{"formula": "trigonal InScNBi", "sg": "P3m1, trigonal", "xc": "DFT-PBE", "density of states within about 0.2 eV of the Fermi level [states/eV per atom]": 0.426, "mean Fermi velocity [10⁵ m/s]": 4.141}
{"formula": "YAlN2", "sg": "P3m1", "xc": "DFT-PBE", "calculated smallest direct gap [eV]": 2.447}
{"formula": "trigonal PtSeTe", "sg": "P3m1, trigonal", "case": "(11-20) facet, t_film = 7.8 Å", "xc": "DFT (r2SCAN)", "density of states within about 0.2 eV of the Fermi level [states/eV per atom]": 0.604}
{"formula": "trigonal BAlN2", "sg": "P3m1, trigonal", "case": "(11-20) facet, t_film = 8.6 Å", "xc": "DFT-PBEsol", "ionization energy [eV]": 5.2}